Computed values

## a-InGaZnO4 model prepared by cooling at 3 K/ps, In atom (neighbours O at 2.11, 2.14, 2.14, 2.20 and 2.22 Å; nearest metal Zn at 2.99 Å; 5.42 Å from the defect) at an O vacancy (charge +1; the missing O was bonded to 1 In, 1 Ga and 2 Zn; nearest metals Zn at 1.9 Å, Ga at 2.0 Å, In at 2.5 Å, Zn at 2.9 Å and Ga at 3.7 Å)
r2SCAN results
remark: not checked against measurements; a learned potential made the glass; this method's Ga and In couplings were 30 to 70% too small in two measured radicals; the isotropic part lacks core polarization; this form is never the stable one in HSE06
isotropic ¹¹⁵In hyperfine coupling: 101 MHz
principal ¹¹⁵In hyperfine value (smallest in size): 99.0 MHz
principal ¹¹⁵In hyperfine value (middle in size): 99.0 MHz
principal ¹¹⁵In hyperfine value (largest in size): 105 MHz